formula	method	remark	Born effective charge averaged over Ge atoms [e]	Born effective charge averaged over Si atoms [e]	Born effective charge averaged over Te atoms [e]
amorphous GeSiTe (atomic ratio Ge:Si:Te = 32:33:35)	r2SCAN+rVV10	a learned potential made the glass	0.79	0.65	-1.37